Calculated properties

ordered In₀.₂₅Ga₀.₇₅P₀.₅Sb₀.₅ (#119) by DFT (r2SCAN) => computed E_gap 0.00 eV
TiWNi₂Si₂ (#11), under an applied pressure of 2.5 GPa by vdW-DF3-opt2 => electronic DOS in a window of about ±0.4 eV centered on the Fermi energy 0.619 states/eV per atom
CoTeBr (#156) by r2SCAN+rVV10 => formation energy per atom -0.41 eV atom⁻¹
Pb₂FeAsO₆ (#225) by LAK (remark: not the ground state) => largest local spin magnetic moment μ_spin 4.129 μB
Mn5Ge2 (C2/c) by DFT (r2SCAN) => mean atomic volume 14.8 A^3/atom
CuInSi₂O₆ (#146), (0001) in-plane biaxial strain of +1% by DFT (PBEsol) => E_strained − E_unstrained 2.525 meV per atom, average in-plane stress (tensile positive) 4.405 GPa
Ga₂AlPSe₃ (#8) by MACE-MPA-0 (machine-learned potential) => formation energy per atom -0.63 eV atom⁻¹
KGdSeS (#10) by r2SCAN0 => mean atomic volume 28.1 A^3/atom